First-principles data

Formula  Space group  Theory  Spin-wave stiffness constant D [meV Å²]  Exchange stiffness constant A_ex [pJ/m]
MnNaRb2Br6  Fm-3m, cubic  DFT (r2SCAN)  300  1.6
FeMnSi2  P4/mmm, tetragonal  DFT (r2SCAN)  684  4.5
TlCr5Se8  C2/m  DFT (r2SCAN)  63  1.2
Co3ScC  Pm-3m, cubic  DFT (r2SCAN)  765  18
RhV2Ti  F-43m, cubic  DFT (r2SCAN)  2340  13
Mn2Y3C6  P6_3/m, hexagonal  DFT (r2SCAN)  910  7.5
VOF  Pnma  r2SCAN+U  11  0.28
beta-FeTiH  Pmma, orthorhombic  DFT (r2SCAN)  882  12